Computed values

Sc₆NiRu₅ [#71] was studied in r²SCAN, where its stiffness coefficient c11 equals 223 GPa, its stiffness coefficient c12 equals 87.6 GPa, its stiffness coefficient c13 equals 126 GPa, its stiffness coefficient c22 equals 257 GPa, its stiffness coefficient c23 equals 88.5 GPa and its stiffness coefficient c33 equals 224 GPa.

Cu₂MgO₄ [#63] was studied in r²SCAN, where its convex hull distance ΔE_hull equals 74 meV atom⁻¹, its atomisation energy per atom equals 4.20 eV/atom and its density equals 5.59 g/cm³.

CaUGe₂O₇ [#5] was studied in r2SCAN+U, where its size of the spin moment per uranium atom with spin-orbit interaction included equals 1.57 μB and its spin contribution to the total magnetic moment with SOC equals 1.89 μB per formula unit.

Ni₃PdN [#65] was studied in r²SCAN, where its closest Ni–N contact distance equals 1.85 Å and its closest Ni–Pd contact distance equals 2.65 Å.